Calculated properties

Q: What does HSE06 ΔSCF on r2SCAN+rVV10 geometries give for a surface O atom (bonded to Si, and to Mo of the adsorbate; accepting an H bond from O; 0.7 Å below the adsorbate-free surface's top heavy atom) beside reacted Mo(NtBu)2(NMe2)2 (turned into C12H31MoN4 (with H from the slab, on O)) on amorphous SiO2 with 4.1 OH per nm² (coverage 0.34 per nm²) (remark: its lab check passed, but had no case like this; one small patch, and a learned potential made the glass; the surface is metastable, as it has a lower form; other products may be lower)?
A: The O 1s XPS peak position on a binding-energy scale zeroed at the adsorbate-free surface's vacuum level and calibrated with one measured line is 536.28 eV and the EB(O 1s) − EB(substrate O 1s) is -1.89 eV.

Task: estimate the CCSD(T)//ωB97X-D3(BJ) result for the gas-phase dissociative electron attachment e⁻ + CoOI2 → CoOI⁻ + I (remark: not checked against measurements; a ground state's spin is unsure).
Answer: thermodynamic threshold (T = 0 K) -2.32 eV

Q: What does r2SCAN give for YAl [Pm3̄m]?
A: The unit-cell edge length a is 3.603 Å.
As measured, it has a = 3.754 Å (CsCl type, 298 K).

Q: What does r2SCAN+rVV10 give for the reaction Ti-O + H2O → Ti-OH + H-O of one molecule with one Ti-O bond in amorphous SrTiO3 (at one 1.96 Å bond picked for a low product, with the attacked Ti bonded to 5 O, and the leaving O to 2 Ti and 1 Sr at angles of 103° and 121° to the bond) (remark: not checked against measurements; a learned potential made the glass; other bonds change too; the search is unsure in glasses with a metal)?
A: The energy of the pre-reaction complex relative to the gas-phase molecule and the bare glass is -0.03 eV.